Formula  Space group  Case  Functional  Result
orthorhombic Ca₂CdAsBi  Cmc2₁, orthorhombic  -  HSE06  enthalpy of formation -0.91 eV atom⁻¹
monoclinic LaCa₅N₄(1 0 0)  C2/m, monoclinic  thickness t = 15.2 Å  MACE-MPA-0 (machine-learned potential)  surface formation energy 0.45 J m-2